Computed values

crystal & space group & theory & bulk elastic modulus [GPa] \\
\hline
cubic Fe₆Al₂H & Fm3̄m, no. 225 & r2SCAN & 151 \\
D023 hafnium trialuminide & - & r2SCAN & 114 \\